Within transition-state theory on optB88-vdW//r2SCAN+rVV10 (no better than guessing on published processes), the initial uptake of bis(cyclopentadienyl)dihydridomolybdenum with no inhibitor on Si(100)-(2×1) with H-Si-Si-H dimers versus OH-terminated amorphous SiO$_2$ (4.1 groups/nm²) (precursor partial pressure 10 Pa) (remark: r2SCAN+rVV10 missed its lab check on sticking probabilities; first steps on ideal surfaces, not a film's selectivity; one patch of a glass that a learned potential made; the slab has a lower form; this approach missed its lab check on selectivity; uptake on H-terminated Si is rough; uptake on SiO2 may be too high) is found to have a log10 of the uptake rate on hydrogen-terminated silicon relative to SiO$_2$ at 350 °C of -8.3.